At the PBE0-D3(BJ)//ωB97X-D3(BJ) level, gaseous NbF⁻ (quartet, anion of: niobium monofluoride) (remark: a ground state's spin is unsure) shows an electronic energy of the sextet relative to the quartet of 0.00 eV.
According to r²SCAN-D4//ωB97X-D3(BJ), gaseous Nb(SH)⁻ (quartet, anion of: (sulfanyl)niobium) (remark: a ground state's spin is unsure) has an electronic energy of the sextet relative to the quartet of -0.22 eV.
At the B2GP-PLYP-D3(BJ)//ωB97X-D3(BJ) level, gaseous FeCpCl⁺ (quartet, cation of: chloro(cyclopentadienyl)iron) (remark: a ground state's spin is unsure) shows an electronic energy of the sextet relative to the quartet of -0.23 eV and an electronic energy of the doublet relative to the quartet of 0.72 eV.
According to r²SCAN-D4//ωB97X-D3(BJ), gaseous RuBr4⁻ (quartet, anion of: ruthenium tetrabromide) (remark: a ground state's spin is unsure) has an electronic energy of the sextet relative to the quartet of -0.05 eV and an electronic energy of the doublet relative to the quartet of 0.44 eV.
According to PBE0-D3(BJ)//ωB97X-D3(BJ), gaseous OsI (name: osmium monoiodide) has an electronic energy of the sextet relative to the quartet of 0.14 eV.
According to ωB97M-V//ωB97X-D3(BJ), gaseous CoO(OH)⁺ (quartet, cation of: hydroxooxocobalt) (remark: a ground state's spin is unsure; spin-contaminated) has an electronic energy of the sextet relative to the quartet of 0.13 eV.
According to PBE0-D3(BJ)//ωB97X-D3(BJ), gaseous W(PF3)2⁺ (quartet, cation of: bis(trifluorophosphine)tungsten) (remark: a ground state's spin is unsure) has an electronic energy of the sextet relative to the quartet of 0.10 eV.
At the r²SCAN-D4//ωB97X-D3(BJ) level, gaseous Mo(NCMe)2⁻ (quartet, anion of: bis(acetonitrile)molybdenum) shows an electronic energy of the sextet relative to the quartet of 0.23 eV.